Computed values

At the r²SCAN with HSE06 band edges level, Ca_Nb in Ca4Nb2O9 (calcium niobium oxide) (P2_1/c) (site 4e at 0.33 0.51 0.16, in the growth that favours it most) shows a defect formation energy with EF halfway between the VBM and CBM of 2.54 eV. According to r²SCAN+rVV10, K3Na2AuP2 (P63/mmc) has an Au-site Vzz of -67.6 ×10²¹ V/m² and a ηQ(Au) of 0.00. According to HSE06, K4LaNp3S8 (potassium lanthanum neptunium sulfide) (R-3m) has a calculated bandgap of 1.72 eV. According to r2SCAN, Sr2LaGa4 (Immm) has a lowest plasmon energy of 11.40 eV and a spectral extent of optical hyperbolicity of 0.18 eV. At the r²SCAN+rVV10 level, the 189Os Mössbauer spectrum of Rb2OsBr6 (rubidium osmium bromide) (I4/mmm) shows an osmium nuclear quadrupole coupling e²Qq of 24.86 mm/s, an Os-site Vzz of 34.9 ×10²¹ V/m² and a ηQ(Os) of 0.00. At the r²SCAN+rVV10 with HSE06 band edges level, Cl_O in C12H10CdN2O8 (P2/c) (site 4g at 0.04 0.2 0.61, in equilibrium with the phases into which the crystal would decompose) (remark: further charges may be stable) shows a formation energy (charge +1, Fermi level at VBM) of -0.59 eV. At the r2SCAN level, intermetallic Ca8Pd3Au2 (Cmmm) shows an Au-site Vzz of -6.79 ×10²¹ V/m², a ηQ(Au) of 0.03, a magnitude of the Au quadrupole coupling constant of 89.8 MHz and an Au NQR frequency ν_NQR (highest line) of 44.9 MHz. At the r²SCAN+rVV10 level, NaHgInCl6 (sodium mercury indium chloride) (P-31c) shows a Hg-site Vzz of 3.43 ×10²¹ V/m² and a ηQ(Hg) of 0.00. According to HSE06+SOC, holes in Ni1 O6 Sr1 Te1 (P312) (remark: The holes are so heavy that they may hop rather than move in bands, which the calculation assumes) has a Seebeck coefficient at 300 K and a carrier concentration of 1e+18 cm⁻³ of 782 μV K⁻¹, a Seebeck coefficient at 300 K and a carrier concentration of 1e+19 cm⁻³ of 584 μV K⁻¹, a Seebeck coefficient at 300 K and a carrier concentration of 1e+20 cm⁻³ of 387 μV K⁻¹ and a Seebeck coefficient at 300 K and a carrier concentration of 1e+21 cm⁻³ of 200 μV K⁻¹. At the r2SCAN level, intermetallic La5Ir2In (I4/mcm) shows an Ir-site Vzz of 8.74 ×10²¹ V/m², a ηQ(Ir) of 0.67, a magnitude of the Ir quadrupole coupling constant of 173 MHz and an Ir NQR frequency ν_NQR (highest line) of 92.5 MHz. According to HSE06+SOC, an AlGaN (Al fraction 0.5)/InAlN (In fraction 0.25) heterostructure on GaN(0001) (remark: the electron barrier from the first layer into the second missed its lab check) has a conduction-band edge of the second layer above that of the first layer of -0.545 eV. At the r2SCAN level, intermetallic Cr3Ni4Rh4 (Immm) shows an E_above_hull of 69 meV/atom, an atomisation energy per atom of 4.65 eV/atom, a total density of states (TDOS) at EF of 1.02 per eV per atom, an unenhanced Sommerfeld coefficient γ of 26.3 mJ/(mol K²) and a ρ_calc of 9.76 g/cm^3. At the r²SCAN with HSE06 band edges level, N_i in Al7 B1 N8 (Cm) (in the growth that favours it most) (remark: further charges may be stable) shows a formation energy (charge +3, Fermi level at VBM) of -0.07 eV and a formation energy (charge +2, Fermi level at VBM) of 0.67 eV. At the r²SCAN+rVV10 with HSE06 band edges level, lead telluride (111) covered by scandium tantalate (010) (remark: this method missed its lab check) shows a conduction-band edge of the film above that of the substrate of 2.22 eV. At the r2SCAN level, intermetallic Hf2CoIr (P4/mmm) shows a Hf-site Vzz of -0.81 ×10²¹ V/m², a magnitude of the Hf quadrupole coupling constant of 65.9 MHz and a Hf NQR frequency ν_NQR (highest line) of 14.1 MHz. According to r2SCAN, WMnIr2 (P4/mmm) has an Ir-site Vzz of -6.49 ×10²¹ V/m², a ηQ(Ir) of 0.69, a magnitude of the Ir quadrupole coupling constant of 128 MHz and an Ir NQR frequency ν_NQR (highest line) of 68.9 MHz. At the r²SCAN with HSE06 band edges level, F_O in BiNbO4 (bismuth niobate) (P-1) (site 2i at 0.46 0.17 0.86, in the growth that favours it most) (remark: further charges may be stable) shows a defect formation energy with EF halfway between the VBM and CBM of -0.45 eV. At the r²SCAN+SOC level, holes in Y3Rh9Sn3Si2 (yttrium rhodium tin silicide) (P-62m) (remark: The undoped crystal's own electrons and holes change the coefficient by 10 μV/K or more up to 10²¹ per cm³ at 300 K, up to 10²¹ at 600 K and up to 10²¹ at 900 K, and the second set's often at heavier doping and lower temperature too. Those values, of which some even have their sign reversed, hang on the overlap, and on giving electrons and holes the same relaxation time. HSE06 gives these bands no gap) shows a Seebeck coefficient at 300 K and a carrier concentration of 1e+18 cm⁻³ of -6 μV K⁻¹, a Seebeck coefficient at 300 K and a carrier concentration of 1e+19 cm⁻³ of -6 μV K⁻¹ and a Seebeck coefficient at 300 K and a carrier concentration of 1e+21 cm⁻³ of 6 μV K⁻¹. According to r²SCAN+rVV10 with HSE06 band edges, copper dialuminide (211) on bismuth oxyfluoride (001) (remark: this method failed a lab check: a barrier's change between two metals on one substrate) has an Ec − EF at the interface of 0.51 eV. According to r²SCAN+rVV10, AgTa2F12 (P-1) has an Ag a-axis RMS displacement at 298 K of 0.135 angstrom, an RMS atomic displacement (Ag, b axis, 298 K) of 0.118 angstrom, a u_rms,∥c(Ag, 298 K) of 0.127 angstrom, a Ta a-axis RMS displacement at 298 K of 0.127 angstrom, an RMS atomic displacement (Ta, b axis, 298 K) of 0.119 angstrom and a u_rms,∥c(Ta, 298 K) of 0.122 angstrom. At the r²SCAN+rVV10 shifted to the HSE06 gap level, C20H18I4N4O2 (P-1) shows an α_direct at λ = 589 nm of 9.6 per μm. According to DD-RSH-CAM, Sb vacancy in hexagonal antiperovskite Ba3SbN (P63/mmc) (remark: further charges may be stable) has a double donor level (+2/+1) above Ev of 0.61 eV, a double donor level (+2/+1) below Ec of 0.88 eV, a donor level (+1/0) above Ev of 1.50 eV and a donor level (+1/0) below Ec of 0.00 eV. At the r2SCAN level, intermetallic Ti3Fe2Cu (P4/mmm) shows a mean spins by Hirshfeld partitioning (Fe) of 1.43 μB. At the r2SCAN level, intermetallic YbMgNi4 (F-43m) shows a DOS at EF with SOC of 1.51 per eV per atom.